Computed values

r2SCAN+rVV10 gives a C atom (bonded to H, N and C; one of 2 alike) of intact adsorbed pyridine on amorphous SiO2 with 4.1 F per nm² (coverage 0.69 per nm²) (remark: one small patch, and a learned potential made the glass; the surface is metastable, as it has a lower form) a C–H bond length of 1.08 Å, a C–N bond length of 1.34 Å, a bonded C–C distance of 1.38 Å and a vertical position with respect to the top non-H surface atom prior to adsorption of 0.2 Å.

RPBE gives a single Mo adatom on Mo(110) with Sn in a quarter of its top layer (remark: not checked against measurements; the added element's arrangement is assumed) a lowest-barrier direction's hop activation energy of 1.510 eV and an exchange diffusion barrier with a surface atom of 1.857 eV.

r2SCAN+rVV10 predicts that a bilayer van der Waals heterostructure of MoSe2 on WSe2 with parallel alignment and AbA CaC stacking order (sites lettered from the bottom, anions in capitals, strained to a common lattice, in an applied vertical field D/ε0, positive upward, atoms held fixed, steps are vacuum above minus below, without the applied field's own drop) (remark: not checked against measurements) has a potential step under an external out-of-plane electric field of 2 V/nm of 2232.6 mV.

harmonic transition-state theory on RPBE//rev-vdW-DF2 gives the reaction C2* → 2 C* on Si-terminated ZrSi2(021) (axes c < a < b) (remark: a much lower path may exist) a log10 of the forward rate coefficient in s⁻¹ at 200 °C of -8.0, a log10 of the forward rate coefficient in s⁻¹ at 300 °C of -4.3, a log10 of the forward rate coefficient in s⁻¹ at 400 °C of -1.8 and a log10 of the reverse reaction rate per site in s⁻¹ at unit coverages and 300 °C of -9.4.